Calculated properties

crystal & space group & method & max abs(m) in Cu atomic spheres [Bohr magnetons] \\
\hline
Cu$_2$MgP$_2$O$_8$ & No. 1 & HSE06 & 0.80 \\